First-principles data

compound  case  functional  average DOS within approximately ±0.2 eV of the Fermi level [states/eV per atom]
(001) fcc Ti surface  12.3 Å thick  PW91  2.128